fcc aluminum, substitutional chromium impurity; DFT (PBEsol) (remark: it may have changed its form; this method missed its lab check); change in defect formation energy at -2% biaxial strain in the (111) plane: -110 meV